Computed values

Task: estimate the HSE result for a (0001)-oriented slab of CoPd (thickness ≈ 8 Å, indexed as {111} in the underlying cubic cell, Ru substituted for the outermost Pd).
Answer: density of states within about 0.2 eV of the Fermi energy 0.571 states/eV per atom, spin polarisation of the electronic states near the Fermi level -46.26 % and largest atomic spin magnetic moment 2.194 Bohr magnetons

Q: What does WC give for the (100) surface of SrSnS2 (Pmn21) (6.2 Å film) (remark: doubtful: it includes the strain energy of another functional's geometry)?
A: The surface energy σ is 0.87 J/m2.

Task: estimate the BEEF-vdW result for neutral antisite Al on the Cu sublattice (11-fold site) in TiCu3Al2 (P6_3/mmc) (supercell size: 48 atoms).
Answer: density of states within about 0.4 eV of the Fermi energy 0.468 states/eV per atom

Q: What does HSE give for Sb replacing Cu in Cu3Sn (P6_3/mmc) (1 in every 18 substituted)?
A: The density of states within about 0.4 eV of the Fermi energy is 0.216 states/eV per atom.

Q: What does MACE-MPA-0 (machine-learned potential) give for neutral antisite Ga on the Al sublattice (site 3 of 3) in Ga3Al3As4Sb2 (P3m1) (48-atom supercell, referenced to the pure elements)?
A: The energy of formation is 0.06 eV.

Task: estimate the r²SCAN result for SrPtPd2As (C2/m).
Answer: length of lattice vector a 8.421 Å, cell parameter along the b axis 8.422 Å and c lattice constant 5.523 Å

Task: estimate the DD-r2SCANH result for AgAlSiTe4 (I-4).
Answer: calculated electronic band gap 2.02 eV

Task: estimate the HSE result for Hf replacing Zr (site 1 of 2) in ordered Zr0.8Ti0.2C (C2/m) (1 in every 12 substituted) (remark: doubtful: it includes the strain energy of another functional's geometry).
Answer: ΔE_sub -0.10 eV